First-principles data

According to PBEsol, ordered Hf0.5Ti1.5SiC3 (No. 156) (biaxially strained by +1.5% in the (0001) plane) has a volume of 13 Å³/atom.
At the LDA level, Sc4IrAg3 (P4/mmm) shows a volume of 18 Å³/atom.